| compound | case | method | remark | ⁷⁵As isotropic hfcc [MHz] | ⁷⁵As anisotropic hyperfine constant b (A∥ = a + 2b) [MHz] |
|---|---|---|---|---|---|
| zinc-blende GaAs | defect pair of antisite gallium on the arsenic sublattice and antisite gallium on the arsenic sublattice, charge 0, spin 1, about Cs symmetry, nucleus: As with 4 Ga at 2.45 to 2.48 Å, 3.92 Å from the atom with the most spin, mean of 2 alike | PBEsol on HSE06 geometries | the ground state is unsure; not a gapped ground state in this method; the isotropic part lacks core polarization; in a test radical the isotropic part was over 25% off the all-electron value | 16.3 | 6.58 |